DFT results

amorphous InGaZnO4 (cooled at 3 K/ps), O atom (neighbours In at 2.03 Å (which has 5 O), In at 2.13 Å (5 O), In at 2.20 Å (6 O); 2.76 Å from the defect) at an O vacancy (charge +2; the missing O was bonded to 1 In and 1 Ga; nearest metals In at 2.3 Å, Zn at 2.9 Å, Ga at 3.1 Å, In at 3.2 Å and In at 3.3 Å), 1 eV broadening, energy scale calibrated to ZnO's measured peak; r2SCAN with a full core hole (remark: such values missed their lab check; a learned potential made the glass; includes a lasting rearrangement of the glass); onset energy of the oxygen K-edge NEXAFS spectrum at the 0.25 Mb level: 530.17 eV; intensity-weighted mean energy of the O K-edge absorption (528–548 eV): 538.05 eV; energy position of peak 1 of 5 in the O K-edge X-ray absorption near-edge structure: 530.6 eV; O K-edge NEXAFS peak energy (2nd peak out of 5): 533.0 eV; position of the 3rd of 5 oxygen K-edge X-ray absorption peaks: 536.3 eV; location of the 4th of 5 maxima in the O K-edge absorption cross-section: 538.9 eV